Within DFT-PBEsol, Y₂HfGa₂ [P4/mbm] (remark: without LO-TO splitting) is found to have an ω_max(Γ) of 215 cm⁻¹.
Within DFT-PBEsol, a Ti₂GaSi₃(010) slab [Amm2] (5.3 Å thick film) is found to have a density of states within about 0.2 eV of the Fermi energy of 1.025 states/eV per atom.
Within HSE12s, a Pb atom occupying an Ir lattice site (Pb(Ir)) in a sheet of IrSF (on 1 of 12 sublattice sites) is found to have a theoretical maximum gap around the Fermi energy of 1.760 eV, a total spin moment per cell of 1 Bohr magnetons and a max. atomic spin moment m_s of 0.286 Bohr magnetons.
Pd4Si [P4/nbm] was studied in DFT-r2SCAN, where its density of states within about 0.2 eV of the Fermi energy equals 0.414 states/eV per atom.
a MnRh₂Ga(110) slab [Fm3̄m] (6.3 Å thick film) was studied in DFT-HSE06, where its magnetic moment per atom equals 1.27 Bohr magnetons per atom.
a LiMgBN₂(100) slab [I4̄m2] (11.3 Å thick film) was studied in DFT-r2SCAN, where its theoretical smallest valence-to-conduction band gap at the same k-point equals 2.942 eV.
Within DFT-HSE06, the (11-20) surface of Zr4ZnInC2 [P-6m2] (8.3 Å film) is found to have a theoretical energy band gap of 0.00 eV.
Within GAM, Ru₃Ir [P6₃/mmc] is found to have a density of states within about 0.4 eV of the Fermi energy of 0.911 states/eV per atom.
Within DFT-HSE06, a K atom occupying a Sr lattice site (K(Sr)) in åkermanite-type Sr₂CuSi₂O₇ (on 1 of 8 sublattice sites) (remark: doubtful) is found to have a theoretical maximum gap around the Fermi energy of 2.055 eV.
Within DFT-r2SCAN, Al₇SiP₆As₂ [P1] (dopants close together) (remark: doubtful: the reference from which the result counts may be unsound) is found to have an energy change ΔE on forming the pair from isolated defects of 0.067 eV.
an InAl₃As₃Sb(010) slab [Cm] (4.2 Å thick film) was studied in DFT-r2SCAN, where its ionisation energy equals 5.65 eV.
Within DFT-PBEsol, a GaAlPAs(112̄0) slab [P3m1] (3.9 Å thick film) is found to have a conduction band minimum below the vacuum level of 3.81 eV.
MgPd₂Sb [Fm3̄m] was studied in HLE17, where its density of states within about 0.4 eV of the Fermi energy equals 0.293 states/eV per atom.
A neutral Mo vacancy (next to 1 Co, 10 Mo and 3 Ti) in TiMo6Co [C2/m] (24-atom cell, from the pure elements) was studied in DFT-HSE06 (remark: doubtful: it includes the strain energy of another functional's geometry), where its defect formation energy equals 3.85 eV.
Within DFT-PBEsol, SrCo₂Ga₃ [Cmcm] is found to have a density of states within about 0.4 eV of the Fermi energy of 0.729 states/eV per atom.
RaCrS₂ [P4/nmm] was studied in DFT-PBEsol, where its formation enthalpy equals -1.25 eV per atom.